crystal  symmetry  system  theory  remark  result
bixbyite In2O3  Ia-3  Re on In's site, charge +4, on the In site with 6 O at 2.13 to 2.23 Å  r2SCAN meta-GGA  such values missed their lab check, which had only other elements  mean initial-state In 3d binding energy shift from the pristine crystal for 2 atoms at 3.5 Å from the defect centre, 3rd highest in value of 3 inequivalent sets there 1.48 eV; initial-state chemical shift of the indium 3d binding energy with respect to the defect-free host, averaged over 2 atoms 3.5 Å from the defect centre (2nd of 3 environments at that distance in descending order of value) 1.54 eV; mean initial-state In 3d core-level shift (ΔBE) from the perfect lattice for 2 atoms in the shell 3.5 Å from the defect center, highest in value of the shell's 3 environments 1.62 eV; In 3d E_B(defective) − E_B(pristine) in the initial-state picture for an atom 3.9 Å from the defect centre 1.35 eV
CuBe  Pm-3m, cubic  under (112)[-1-11] shear, all other stress components relaxed  r2SCAN meta-GGA  -  relative volume change at 1.4% shear strain 0.0 %; relative volume change at 3.5% shear strain 0.0 %; relative volume change at 7% shear strain 0.2 %; relative volume change at 10.5% shear strain 0.3 %; relative volume change at 12.2% shear strain 0.4 %; relative volume change at 14% shear strain 0.5 %
α-Al2O3  R-3c, rhombohedral  arsenic on the aluminum site (AsAl), total magnetic moment 1 μB for q = +1 and 0 μB for q = 0  HSE06 hybrid DFT  one charge is never the lowest (negative U); such values missed their lab check  emission linewidth at 0 K for electron capture by the +1 charge state 0.86 eV; emission bandwidth at 0 K for hole capture by a center of charge 0 0.74 eV
COOH adsorbed on Ru(10-15) precovered with 8.9 O per nm²  -  1.35 nm² cell  rev-vdW-DF2  this method missed its lab check on clean surfaces; the search may have missed a lower arrangement of the layer  formation energy (gas-phase references: H2O, CH4, H2) 1.49 eV; change in adsorbate binding energy from the clean surface (positive = weakened, negative = strengthened) 0.73 eV
m-ZrO2  -  yttrium on the zirconium site next to niobium on the zirconium site (YZr–NbZr), charge +1, spin 1/2, about C1 symmetry, nucleus: O with 3 Zr at 2.03 to 2.17 Å, 2.77 Å from the atom with the most spin  PBEsol on HSE06 geometries  -  ¹⁷O hyperfine coupling (A_xx + A_yy + A_zz)/3 -5.93 MHz; anisotropic ¹⁷O hyperfine coupling constant b (A∥ = a + 2b) -12.8 MHz; ¹⁷O C_Q -1.38 MHz; Voronoi spin population of the atom 0.083 electrons
2H-MoSe2 (P63/mmc) with I on 2.08% of the Se sites (6.7×10²⁰ cm⁻³)  -  bulk layered crystal, periodic array of neutral dopants, at the undoped r2SCAN+rVV10 lattice, no spin-orbit coupling  HSE06 on r2SCAN+rVV10 geometries  not checked against measurements; its carriers are neither clearly free nor bound  dopant-induced VB edge shift (host-core reference) -0.021 eV; band-unfolding weight of the VBM state 99 %; atom-projected weight of I at the valence band edge E_V 0.2 %
bare (10-10) face of AlN  -  C atom (bonded to H and 2 C; C-C 1.39 to 1.40 Å) of adsorbed HfCp(NMe2)3 (with a ligand detached from its metal), areal coverage of 0.59 per square nanometer  r2SCAN ΔSCF on r2SCAN+rVV10 geometries  not checked against measurements; partly dissociated, with a bond stretched by over 18%; at best metastable, as a reacted form is lower  C 1s chemical shift ΔE_b against C with H, 2 C and Hf neighbours in HfCp(NMe2)3 vapour -0.72 eV; initial-state part of the C 1s shift (relative to C bonded to H, 2 C and Hf in gaseous HfCp(NMe2)3) 0.29 eV; C 1s CLS, final-state (screening) term, relative to C bonded to H, 2 C and Hf in gaseous HfCp(NMe2)3 -1.01 eV
tetragonal rutile SnO2  -  chromium on the tin site (CrSn), charge +2, spin 1, about C2v symmetry, nucleus: Sn with 6 O at 2.05 to 2.16 Å, 3.73 Å from the atom with the most spin, mean of 4 alike  HSE06 hybrid DFT  -  Voronoi spin population of the atom 0.002 electrons; local s-channel spin population (PAW-sphere projection) 0.001 electrons; integrated p spin density inside the atomic PAW sphere 0.001 electrons